Simulation summary

Br2HY [P63/mmc, no. 194], (0001) biaxial strain, ε = +2.4%
functional: rVV10
minimum optical phonon frequency ω_min at the Γ point (imaginary modes negative): 21.43 cm-1

CdMgO3Zn [P3m1, no. 156], (0001) biaxial strain, ε = -1%
functional: hybrid DFT (HSE06)
theoretical direct band gap: 1.846 eV